compound	symmetry	expt.	method	ΔE_f [eV per atom]
AlB2-type scandium diboride	P6/mmm, no. 191	formation enthalpy -63.3 kcal/mol (298 K)	revPBE	-0.82
α-tin selenide	Pnma, no. 62	formation enthalpy -88.7 kJ/mol (298.15 K)	vdW-DF2	-0.49
thorium oxyselenide	P4/nmm, no. 129	-	HSEsol	-3.20
6H-perovskite Ba3MgSb2O9	-	-	RPBE	-2.08